Calculated properties

Formula; Space group; System; Theory; Remark; Theoretical band-gap energy [eV]; measured
Cs2NiRhS4; No. 13; -3% uniaxial strain along [010], other dimensions held; HSE12; doubtful; 0.26; -
FeCo6Ga3; No. 11; +1.5% uniaxial strain along [100]; r2SCAN; -; 0.00; -
Ca2SnO4; Pbam; +2% biaxial strain in the (100) plane; PBEsol; -; 2.71; unstrained Ca2SnO4 (Pbam): band gap = 5.05 eV
MgCdPb2O4; Pmm2; -; sX-LDA; -; 1.76; -